Simulation summary

monoclinic strontium calcium sulfide (SrCa4S5) [C2/m], (100) surface plane, 11.6 Å film | HSE06 | theoretical band-gap energy: 2.24 eV
AlB2-type HfB2, molybdenum at the hafnium position, 1 in 8 | LDA+SOC | substitution energy E_sub: 2.28 eV
cubic Hf4SiGe3 [Pm-3m] | PET-OMAD-S (machine-learned potential) | vt (polycrystal): 2.338 km/s | θD^el: 290.8 K
orthorhombic AgCuAu2Sn2 intermetallic [Cmme] | PBEsol | theoretical band-gap energy: 0.00 eV
lizardite (Mg3H4Si2O9) [P31m], sheet, 1 layer | rVV10 (remark: doubtful) | EA: 1.15 eV
orthorhombic calcium tin oxide (Ca2SnO4) [Pbam] | optB86b-vdW | theoretical largest energy gap near the Fermi level: 2.965 eV | theoretical highest occupied to lowest unoccupied eigenvalue gap: 2.965 eV [experiment: band gap 5.05 eV]
orthorhombic scandium telluride (Sc3Te4) [Pbam], neutral native tellurium interstitial, 28-atom cell, Sc-rich | HSE06 (remark: doubtful: it includes the strain energy of another functional's geometry) | formation energy: 4.25 eV
orthorhombic SrAuAg intermetallic [Pnma] | optB88-vdW (remark: doubtful: it includes the strain energy of another functional's geometry) | E_form: -0.63 eV per atom